Calculated properties

* GaInZnO$_4$ (R3m), antimony replacing gallium (Sb$_{\mathrm{Ga}}$), ordered model, q = +2, n$_{def}$ = 1×10²⁰ cm⁻³, without phonon-carrier scattering: HSE06 (partly with r2SCAN force constants) + T-matrix and Boltzmann transport (remark: the same calculation in r2SCAN missed its lab check on dopants that give free carriers; the defect's scattering is probably a little low; the real, disordered material conducts heat much less well) mean phonon-defect scattering rate at 0.5 THz (force-constant perturbation only) 0.0084 ns⁻¹, mean phonon-defect scattering rate at 1 THz (force-constant perturbation only) 0.12 ns⁻¹, mean phonon-defect scattering rate at 1.5 THz (force-constant perturbation only) 0.56 ns⁻¹, mean phonon-defect scattering rate at 2 THz (force-constant perturbation only) 1.7 ns⁻¹, mean phonon-defect scattering rate at 3 THz (force-constant perturbation only) 27 ns⁻¹, mean phonon-defect scattering rate at 4 THz (force-constant perturbation only) 34 ns⁻¹
* 4H-SiC (P63mc), Pb on C's site, 4H polytype, hexagonal (h) C site, neutral, 1e20 defects/cm³: PBEsol (partly with r2SCAN force constants) + T-matrix and Boltzmann transport (remark: the same calculation in r2SCAN missed its lab check; from a small supercell, whose images affect the defect strongly) mean phonon-defect scattering rate at 2 THz (force-constant perturbation only) 0.16 ns⁻¹, mean phonon-defect scattering rate at 3 THz (force-constant perturbation only) 0.87 ns⁻¹, mean phonon-defect scattering rate at 4 THz (force-constant perturbation only) 3.2 ns⁻¹, mean phonon-defect scattering rate at 6 THz (force-constant perturbation only) 45 ns⁻¹, mean phonon-defect scattering rate at 8 THz (force-constant perturbation only) 170 ns⁻¹, mean phonon-defect scattering rate at 12 THz (force-constant perturbation only) 100 ns⁻¹